Computed values

Compound & Case & Theory & Remark & ¹⁷O NMR quadrupolar coupling parameter C_Q [MHz] \\
\hline
InGaZnO4 quenched into the amorphous state at 270 K ps⁻¹ & O atom (bonded to 3 In; 3.34 Å from the defect) at an O vacancy (charge 0; the missing O was bonded to 3 In and 1 Ga; nearest metals In at 1.5 Å, In at 2.1 Å, In at 2.4 Å, Ga at 2.8 Å and In at 3.7 Å) & LAK on r2SCAN geometries & such values missed their lab check; a learned potential made the glass & 3.96 \\